DFT results

amorphous HfO2 with 6.7 OH per nm², carrying the product of Ru(dmbd)(CO)3 → Ru(dmbd)(CO)2* + CO, reaction Ru(dmbd)(CO)2* + H2 → Ru(dmbd)(CO)(H2)* + CO, 1.19 nm² cell
functional: optB88-vdW//r2SCAN+rVV10
remark: not checked against measurements; one patch of a glass that a learned potential made; the precursor's own reaction is doubtful
gaseous product desorption energy: 0.32 eV

amorphous SiO2 with 4.1 OH per nm², reaction O-H* + Mn(EtCp)2 → O-Mn(EtCp)* + EtCpH (Mn(EtCp)2 = bis(ethylcyclopentadienyl)manganese), 1.45 nm² cell
functional: optB88-vdW//r2SCAN+rVV10
remark: not checked against measurements; one patch of a glass that a learned potential made; the slab has a lower form
gaseous product desorption energy: 1.55 eV